NaLiNb₂O₆ (R3, #146), F-for-O substitution (site 1 of 2), 1 in 24
functional: r²SCAN
total magnetic moment per cell: 1 μB
maximum local spin moment: 0.172 μB

Ti₄CN₃ (P4/mmm, #123)
functional: r²SCAN
near-Fermi-level density of states (DOS, window half-width ≈ 0.2 eV): 0.374 states/eV per atom

PtPdGe₂ (Pmc2₁, #26)
functional: PET-OMat-S (machine-learned potential)
Hill shear modulus: 46.67 GPa
Hill Young's modulus EH: 125.2 GPa
isotropic Poisson ratio (VRH): 0.342
longitudinal wave velocity of the polycrystalline aggregate: 4.187 km s⁻¹
polycrystalline transverse sound velocity: 2.053 km s⁻¹
Debye temperature ΘD from the average sound velocity: 268.3 K

PtLiAgH₂ (C2/c, #15)
functional: GGA-PBEsol
V/N: 10.7 A^3/atom

GeSi2N4 (P21/m), (010) surface, 7.5 Å film
functional: LAK
remark: doubtful: it includes the strain energy of another functional's geometry
γ_surf: 2.67 J/m^2

face-centered cubic Ir(110), 12.2 Å film
functional: r²SCAN
mean distance to the closest neighbouring atom: 2.645 angstrom
separation of the film's two opposite outermost atomic planes: 10.63 angstrom
shortest interatomic distance: 2.608 angstrom

AlB₅N₆ (P31m, #157), neutral B vacancy (site 2 of 2), 36-atom cell
functional: GGA-PBE
computed largest gap near EF: 4.145 eV
computed HOMO-LUMO gap: 0.289 eV

Ca3SSe2 (P-6m2), (11-20) surface, 8.2 Å film
functional: GGA-PBE
computed Eg^dir: 2.334 eV

HfSSe (P2₁/m, #11), atomically thin sheet, 2 layers
functional: PBE+D3(BJ)
cleaving energy: 0.41 J/m^2

pyrite PtP₂(001), 5.7 Å film
functional: GGA-PBEsol
E_vac − E_CBM: 4.94 eV

Pt₃Au(001) (C2/c, #15), 9.1 Å film
functional: PW91
remark: doubtful: it includes the strain energy of another functional's geometry
γ_surf: 1.08 J/m^2

MgZnSc4O8 (F-43m)
functional: SevenNet-l3i5 (machine-learned potential)
Hill shear modulus: 67.78 GPa
Hill Young's modulus EH: 175.3 GPa
elastic modulus C11: 209.7 GPa
elastic modulus C12: 106.6 GPa
elastic modulus C44: 81.41 GPa
maximum phonon frequency at Γ (simulation cell): 588.2 cm-1

FeGa₂Te₄ (P-42m, #111), neutral Te vacancy, 28-atom cell
functional: GGA-PBEsol
remark: not the ground state
near-Fermi-level density of states (DOS, window half-width ≈ 0.4 eV): 0.541 states/eV per atom
spin polarisation near the Fermi level: -48.07 %
total magnetic moment per cell: 15.41 μB
maximum local spin moment: 3.053 μB

MgLuLi₂(110) (Fm-3m, #225), 12.5 Å film
functional: WC
remark: doubtful: it includes the strain energy of another functional's geometry
γ_surf: 0.87 J/m^2

PtPd₅GeSi₂ (P1, #1), neutral Si vacancy (next to 8 Pd and 1 Pt), 27-atom cell, from the pure elements
functional: r²SCAN+rVV10
remark: doubtful: it includes the strain energy of another functional's geometry
ΔEf: 2.94 eV

CsHg2 (Fd-3m), Ba substituting for Cs, 1 in 8
functional: optB88-vdW
remark: doubtful
near-Fermi-level density of states (DOS, window half-width ≈ 0.4 eV): 0.604 states/eV per atom

W₂Nb₂C₃ (I4/mmm, #139), neutral O interstitial, 35-atom cell
functional: GGA-PBEsol
near-Fermi-level density of states (DOS, window half-width ≈ 0.4 eV): 0.442 states/eV per atom

orthorhombic OsB2 (Pmmn)
functional: GGA-PBE
near-Fermi-level density of states (DOS, window half-width ≈ 0.4 eV): 0.221 states/eV per atom

SrMg₂N₂ (P-3m1, #164)
functional: r²SCAN
computed Eg^dir: 2.272 eV

SnGe₄SeTe₄(11-20) (R3m, #160), 6.3 Å film
functional: TPSS
valence band maximum below the vacuum level: 4.68 eV

willemite-II Si₃N₄, O-for-N substitution, 1 in 16
functional: GGA-PBEsol
remark: doubtful
total magnetic moment per cell: 0.168 μB
maximum local spin moment: 0.008 μB

B2 ScRu(110), 13.6 Å film
functional: GGA-PBE
γ_surf: 1.82 J/m^2

Ge₃Si₅ (R3m, #160), neutral Ge vacancy (site 1 of 3), 32-atom cell
functional: GGA-PBE
average outward displacement of the defect's nearest neighbors: -0.159 angstrom
maximum displacement of a host atom from its unrelaxed position: 0.376 angstrom

fcc Al(111), 21.0 Å film
functional: GGA-PBE
E_vac − EF: 4.02 eV
lab value: work function = 4.3 eV (single crystal, (111) face)